DFT results

- AgCu$_2$Ga [P4/mmm, no. 123], +3% biaxial strain in the (001) plane, other dimensions held: GGA-PBEsol (remark: doubtful) strain energy 18.28 meV/atom